compound, symmetry, case, theory, remark, result
TiP, "P-6m2, #187", -, HISS, -, wavenumber of the lowest-lying optical phonon at the Brillouin zone centre (negative if imaginary) 299.7 cm^-1
GaZnCuBa, "R3m, #160", -, r2SCAN, -, wavenumber of the lowest-lying optical phonon at the Brillouin zone centre (negative if imaginary) 60.59 cm^-1
AlMn2Mo, "Fm-3m, #225", "-4.5% biaxial strain in the (001) plane, other dimensions held", r2SCAN, doubtful, wavenumber of the lowest-lying optical phonon at the Brillouin zone centre (negative if imaginary) 190.4 cm^-1
defect chalcopyrite Ga2ZnSe4, -, -, r2SCAN, -, "wavenumber of the lowest-lying optical phonon at the Brillouin zone centre (negative if imaginary) 82.01 cm^-1; average lattice thermal conductivity at 300 K 8.408 W/(m·K); κL (⊥ c, 300 K) 7.538 W/(m·K); lattice contribution to the c-axis thermal conductivity at 300 K 10.15 W/(m·K); κl,avg (300 K, no isotope scattering) 8.672 W/(m·K)"
K2Li2TiSe4, C222, on the lattice of K2Li2TiTe4, PBEsol, -, wavenumber of the lowest-lying optical phonon at the Brillouin zone centre (negative if imaginary) -25.86 cm^-1; average ε∞ 3.800; static refractive index n(0) averaged over directions 1.949
LaSe2, "Immm, #71", -, PBEsol, -, wavenumber of the lowest-lying optical phonon at the Brillouin zone centre (negative if imaginary) 29.72 cm^-1
Ba2Cu3Se5, Cmmm, -, r2SCAN, -, wavenumber of the lowest-lying optical phonon at the Brillouin zone centre (negative if imaginary) 19.91 cm^-1
TiSrP2O8, "P-3, #147", -, PBEsol, -, wavenumber of the lowest-lying optical phonon at the Brillouin zone centre (negative if imaginary) 45.99 cm^-1; average ε∞ 3.801; static refractive index n(0) averaged over directions 1.950; linear birefringence (e-ray index minus o-ray index) -0.064
HfInSn, Cmcm, -, PBEsol, -, wavenumber of the lowest-lying optical phonon at the Brillouin zone centre (negative if imaginary) 62.96 cm^-1
Hf3PbO8, Immm, -1% biaxial strain in the (001) plane, r2SCAN, -, wavenumber of the lowest-lying optical phonon at the Brillouin zone centre (negative if imaginary) 54.22 cm^-1; average ε∞ 4.711; static refractive index n(0) averaged over directions 2.170
CoPdO2 delafossite, -, "+1.5% uniaxial strain along [1-100], other dimensions held", PBEsol, -, wavenumber of the lowest-lying optical phonon at the Brillouin zone centre (negative if imaginary) 160.3 cm^-1
VBaN3, "Cmcm, #63", at 4 GPa, r2SCAN, -, wavenumber of the lowest-lying optical phonon at the Brillouin zone centre (negative if imaginary) -392.3 cm^-1